When Ag2Ge2O3 (space group R-3m) is calculated with DFT (r2SCAN), the theoretical band gap Eg is 1.17 eV. When Sc2MoN2O2 (space group P-6m2) is calculated with DFT (LDA), the theoretical band gap Eg is 0.00 eV. When ordered CuIn0.5Ga0.5O2 (space group P2/m) (-2% uniaxial strain along [100]) is calculated with B3LYP, the theoretical band gap Eg is 2.61 eV. We ran vdW-DF-cx on ScNbVMo (space group Pm) (+0.75% uniaxial strain along [100]) and found that its theoretical band gap Eg is 0.00 eV.